lutetium gallium oxide LuGaO3 (#221)
functional: WC
hole mass (harmonic mean over directions): 0.772 m_e

barium lanthanum titanium carbide BaLaTi2C5 (#123)
functional: SCAN
remark: doubtful: it includes the strain energy of another functional's geometry
energy of formation: 0.32 eV per atom

nickel silver manganese oxide NiAg2Mn2O6 (#146), at 6 gigapascals
functional: rMS-RPBEl
net moment: 0.18 μB per atom

Fe-Co-Pt-Ni compound FeCo2Pt4Ni (#10), (100) biaxial strain, ε = -0.5%
functional: PBEsol
lattice constant a: 4.543 Å
lattice constant b: 2.658 Å
lattice constant c: 8.758 Å
density: 16.23 g/cm³
mean distance to the nearest neighbour: 2.618 Å
shortest distance from Ni to its first shell of neighbours: 2.625 Å